First-principles data

amorphous Si3N4 with 4.3 NH2 and 4.3 NH per 100 Å² of surface, benzaldehyde adsorbed, 1.16 nm² cell by transition-state theory on optB88-vdW//r²SCAN+rVV10 (remark: not checked against measurements; one patch of a glass that a learned potential made; the slab has a lower form) → Arrhenius E_des for intact molecular desorption at 250 °C 0.77 eV, log10 of the molecular desorption rate constant in s⁻¹ at 150 °C 8.0, log10 of the molecular desorption rate constant in s⁻¹ at 250 °C 9.8, log10 of the molecular desorption rate constant in s⁻¹ at 350 °C 11.0, log10 of the molecular desorption rate constant in s⁻¹ at 450 °C 11.8
Cu [Fm-3m, no. 225], interstitial-substitutional C-F pair (F on the Cu site), 108-site supercell, 2.61 Å apart, sharing no host neighbours, C beside 5 Cu by DFT-r2SCAN → relaxation volume difference ΔΩ_rel (pair minus sum of isolated defects) 0.3 Å³, maximum host-atom displacement 0.15 Å, Bader charge on C -0.79 e, minimum C-Cu distance 1.88 Å, Bader charge on F -0.75 e, minimum F-Cu distance 2.14 Å
the gas-phase reaction Ru(EtCp)(dmpd) + C6H5OH → Ru(OC6H5)(EtCp) + Hdmpd, second reactant: a molecular model of a phenolic hydroxyl; surface modeled: an oxidised carbon mask, or a resist; Hdmpd: 2,4-dimethyl-1,3-pentadiene, dmpd: 2,4-dimethylpentadienyl by PBE0-D3(BJ)//ωB97X-D3(BJ) (remark: not checked against measurements; the new group bends back onto the metal, which a surface may not allow) → enthalpy of reaction at 298 K 145.8 kJ mol⁻¹
amorphous Al2O3 with 7.2 OH per nm², reaction O-H* + MoF6 → O-MoF5* + HF at a full inhibitor layer of ethanol (bound by EtOH + OH* → C2H5O* + H2O; 5.4 per nm²), 1.11 nm² cell, gas at 10 Pa by transition-state theory on HSE06-D3(BJ)//r²SCAN+rVV10 (remark: not checked against measurements; from a constrained structure, not a true saddle; one patch of a glass that a learned potential made; the slab has a lower form; with estimated vibrations) → log10[k(400 °C)/s⁻¹] for the adsorbed precursor state reacting 8.8
amorphous SiO2 surface bearing 4.1 OH groups per nm², reaction O-H* + Ru(EtCp)2 → O-Ru(EtCp)* + EtCpH (Ru(EtCp)2 = bis(ethylcyclopentadienyl)ruthenium) at a full inhibitor layer of (3-aminopropyl)triethoxysilane (bound by APTES + H* → SiC7H18NO2* + C2H6O; 1.4 per nm²), less one molecule per cell,, 1.45 nm² cell by r²SCAN+rVV10 (remark: one patch of a glass that a learned potential made; the slab has a lower form) → reacting H···C separation at the transition state 1.45 Å, reacting Ru···O separation at the transition state 2.27 Å, reacting O···H separation at the transition state 1.17 Å, reacting Ru-C distance at the transition state, shortest of 5 2.17 Å, reacting Ru-C distance at the transition state, longest of 5 2.95 Å
RuOF* → RuF* + O* on Ru(0001) precovered with 5.9 N/nm², 1.02 nm² cell by harmonic transition-state theory on optB88-vdW//rev-vdW-DF2 (remark: the same calculation in rev-vdW-DF2 missed its lab check on clean surfaces' barriers) → decadic logarithm of the forward rate coefficient in s⁻¹ at 200 °C 10.6, decadic logarithm of the forward rate coefficient in s⁻¹ at 300 °C 10.8, decadic logarithm of the forward rate coefficient in s⁻¹ at 400 °C 11.1, common logarithm of the rate constant of the back reaction in s⁻¹ per site, at 300 °C and unit coverages 7.4
the reaction cyclo[C(CCH)CCHCHCH]* → cyclo[C(C)CCHCHCH]* + CH* on Ni/Si-terminated NiSi(111) by optB88-vdW//rev-vdW-DF2 (remark: the same calculation in rev-vdW-DF2 missed its lab check; a much lower path may exist) → transition-state energy relative to the adsorbed reactant 2.09 eV
electron-induced heterolytic cleavage WF3Cl2 → WF2Cl2⁺ + F⁻ in the gas phase by r²SCAN-D4//ωB97X-D3(BJ) (remark: not checked against measurements) → thermodynamic threshold (T = 0 K) 9.75 eV